- rhombohedral perovskite praseodymium aluminate: r2SCAN meta-GGA (remark: of the electrons alone, at long wavelengths) birefringence 0.0209
- orthorhombic calcium metatantalate: r2SCAN meta-GGA (remark: of the electrons alone, at long wavelengths) birefringence 0.178